Compound	Symmetry	System	Method	Remark	Result
Fe₄Co₆Pd₅Pt	P-1, No. 2	-	PBEsol	doubtful: the cells may differ in a second way, such as a distortion that only some of them made, so their differences needn't come from the stated change	average nearest-neighbor distance ⟨d_NN⟩ 2.477 Å; a 5.137 Å; lattice parameter b 5.138 Å; lattice parameter c 8.624 Å; mean bond length between the Pt site and its 12 nearest neighbours 2.638 Å
ZrFeRu₄	F-43m, No. 216	with the lattice vectors of ZrFeCo₄	r2SCAN	-	average nearest-neighbor distance ⟨d_NN⟩ 2.511 Å; mean bond length between the Ru site and its 6 nearest neighbours 2.380 Å
Co3Zn	Imm2	on the lattice of Rh3Zn	PBEsol	-	average nearest-neighbor distance ⟨d_NN⟩ 2.538 Å; mean bond length between the Co site and its 12 nearest neighbours 2.669 Å
C40 CrSi2	P6222	+1% uniaxial strain along [0001], other dimensions held	r2SCAN	-	average nearest-neighbor distance ⟨d_NN⟩ 2.471 Å; minimum distance from Cr to its nearest neighbors 2.473 Å; distance from Cr to its farthest first-shell neighbor 2.525 Å
Ba₃Ga₄Ge₂	C2/m, No. 12	with the lattice vectors of Ba₃Ga₄Si₂	r2SCAN	-	average nearest-neighbor distance ⟨d_NN⟩ 2.818 Å; mean bond length between the Ge site and its 3 nearest neighbours 2.506 Å
Ti3MoB4	R-3m	on the lattice of Ti3CrB4	r2SCAN	-	average nearest-neighbor distance ⟨d_NN⟩ 2.206 Å; mean bond length between the Mo site and its 6 nearest neighbours 2.197 Å
Ba₂Pt₃CuSn₄	P-4m2, No. 115	+4.5% strain along the [001] axis, no transverse cell relaxation	r2SCAN	-	average nearest-neighbor distance ⟨d_NN⟩ 2.915 Å; minimum distance from Sn to its nearest neighbors 2.722 Å; distance from Sn to its farthest first-shell neighbor 2.862 Å
Rb₃ErV₂O₈	P-3m1, No. 164	with the lattice vectors of K₃ErV₂O₈	PBEsol	-	average nearest-neighbor distance ⟨d_NN⟩ 1.953 Å; average first-shell bond length around the Rb site 2.901 Å
TaNi₃	Pm-3m, No. 221	with the lattice vectors of TaRh₃	r2SCAN	-	average nearest-neighbor distance ⟨d_NN⟩ 2.736 Å; mean bond length between the Ni site and its 12 nearest neighbours 2.736 Å
SnTiO3	I4/m	on the lattice of PbTiO3	r2SCAN	-	average nearest-neighbor distance ⟨d_NN⟩ 1.900 Å; mean bond length between the Sn site and its 5 nearest neighbours 2.426 Å
Ir₁₀CuPd	P-6m2, No. 187	with the lattice vectors of Co₁₀CuPd	PBEsol	-	average nearest-neighbor distance ⟨d_NN⟩ 2.460 Å; mean bond length between the Ir site and its 12 nearest neighbours 2.493 Å
Ni₅InCu₄Bi₂	Cm, No. 8	with the lattice vectors of Ni₅AgCu₄Bi₂	PBEsol	-	average nearest-neighbor distance ⟨d_NN⟩ 2.544 Å; mean bond length between the In site and its 14 nearest neighbours 2.747 Å
wurtzite ZnSe	P63mc	+3% uniaxial strain along [11-20], other dimensions held	HSE06	-	average nearest-neighbor distance ⟨d_NN⟩ 2.485 Å; minimum distance from Se to its nearest neighbors 2.485 Å; distance from Se to its farthest first-shell neighbor 2.502 Å
cubic BaFeO3	Pm-3m	+2.4% uniaxial strain along [001], other dimensions held	r2SCAN	-	average nearest-neighbor distance ⟨d_NN⟩ 2.143 Å; minimum distance from O to its nearest neighbors 1.970 Å; distance from O to its farthest first-shell neighbor 2.018 Å
Cs₂MoBr₅I	I4mm, No. 107	-2.25% biaxial strain parallel to (001), zero out-of-plane strain	PBEsol	-	average nearest-neighbor distance ⟨d_NN⟩ 2.819 Å; minimum distance from Cs to its nearest neighbors 3.733 Å; distance from Cs to its farthest first-shell neighbor 3.752 Å
R-phase NiTi	P-3, No. 147	shear strain of +1.12% between the [0001] and [1-100] directions	r2SCAN	-	average nearest-neighbor distance ⟨d_NN⟩ 2.464 Å; minimum distance from Ti to its nearest neighbors 2.387 Å; distance from Ti to its farthest first-shell neighbor 3.228 Å
SrO₆Br₂	C2/c, No. 15	with the lattice vectors of BaO₆Br₂	r2SCAN	-	average nearest-neighbor distance ⟨d_NN⟩ 1.775 Å; mean bond length between the Sr site and its 10 nearest neighbours 2.827 Å
Ru7Ag	Fmm2	on the lattice of Co7Ag	PBEsol	-	average nearest-neighbor distance ⟨d_NN⟩ 2.472 Å; mean bond length between the Ru site and its 12 nearest neighbours 2.505 Å
CrV₂WN₄	P-6m2, No. 187	+3% strain along the [0001] axis, no transverse cell relaxation	r2SCAN	-	average nearest-neighbor distance ⟨d_NN⟩ 2.100 Å; minimum distance from V to its nearest neighbors 2.071 Å; distance from V to its farthest first-shell neighbor 2.139 Å
Sc4RhCu2In	R-3m	+3% shear strain between [0001] and [1-100]	r2SCAN	-	average nearest-neighbor distance ⟨d_NN⟩ 2.767 Å; minimum distance from Cu to its nearest neighbors 2.779 Å; distance from Cu to its farthest first-shell neighbor 3.443 Å
Hf₂PtS₆	R-3, No. 148	with the lattice vectors of Hf₂PtSe₆	r²SCAN+D3(BJ)	-	average nearest-neighbor distance ⟨d_NN⟩ 2.465 Å; mean bond length between the S site and its 3 nearest neighbours 2.522 Å
InAl₅N₆	P3m1, No. 156	-3% biaxial strain parallel to (0001), zero out-of-plane strain	r2SCAN	-	average nearest-neighbor distance ⟨d_NN⟩ 1.875 Å; minimum distance from In to its nearest neighbors 2.036 Å; distance from In to its farthest first-shell neighbor 2.155 Å
Ge₂Bi₂Se₅	-	2D form, biaxial strain ε_∥ = +0.5%	HSE06	-	average nearest-neighbor distance ⟨d_NN⟩ 2.832 Å; separation of the outermost nuclei along the surface normal 13.40 Å; minimum distance from Ge to its nearest neighbors 2.830 Å; distance from Ge to its farthest first-shell neighbor 2.846 Å
Al7As3Sb4	R3	on the lattice of Ga7As3Sb4	r2SCAN	-	average nearest-neighbor distance ⟨d_NN⟩ 2.525 Å; mean bond length between the Al site and its 4 nearest neighbours 2.573 Å
Ta4ReTe10	Cm	+2% biaxial strain in the (001) plane, other dimensions held	r²SCAN+rVV10	-	average nearest-neighbor distance ⟨d_NN⟩ 2.763 Å; minimum distance from Re to its nearest neighbors 2.696 Å; distance from Re to its farthest first-shell neighbor 2.739 Å
ScPtSi	I4₁md, No. 109	with the lattice vectors of GdPtSi	PBEsol	-	average nearest-neighbor distance ⟨d_NN⟩ 2.614 Å; mean bond length between the Sc site and its 12 nearest neighbours 3.133 Å
C₁₀H₁₀Br₄N₂Zn	P2₁/c, No. 14	with the lattice vectors of C₁₀H₁₀Cl₄N₂Zn	r²SCAN+D3(BJ)	-	average nearest-neighbor distance ⟨d_NN⟩ 1.329 Å; average first-shell bond length around the Br site 2.465 Å
MoN (molybdenum mononitride)	I4/mmm, No. 139	with the lattice vectors of CrN	PBEsol	-	average nearest-neighbor distance ⟨d_NN⟩ 2.032 Å; mean bond length between the Mo site and its 6 nearest neighbours 2.038 Å
MgZn₃S₂Te₂	R3m, No. 160	with the lattice vectors of CdZn₃S₂Te₂	r2SCAN	-	average nearest-neighbor distance ⟨d_NN⟩ 2.467 Å; mean bond length between the Mg site and its 4 nearest neighbours 2.718 Å
C	R-3m	+1% uniaxial strain along [0001], other dimensions held	r²SCAN+rVV10	-	average nearest-neighbor distance ⟨d_NN⟩ 1.418 Å; minimum distance from C to its nearest neighbors 1.418 Å; distance from C to its farthest first-shell neighbor 1.418 Å
CuF₃ (copper trifluoride)	C2/m, No. 12	shear strain of +4.5% between the [010] and [001] directions	r²SCAN+D3(BJ)	-	average nearest-neighbor distance ⟨d_NN⟩ 1.901 Å; minimum distance from F to its nearest neighbors 1.900 Å; distance from F to its farthest first-shell neighbor 1.903 Å
Sc2FeRu3C2P2	Cm	+1.6% biaxial strain in the (100) plane, other dimensions held	r2SCAN	-	average nearest-neighbor distance ⟨d_NN⟩ 2.053 Å; minimum distance from Sc to its nearest neighbors 2.496 Å; distance from Sc to its farthest first-shell neighbor 2.586 Å